Computed values

We ran SCAN on AlIn2As2Sb in P3m1, no. 156 (remark: doubtful: it includes the strain energy of another functional's geometry) and found that its E_f is -0.31 eV atom⁻¹.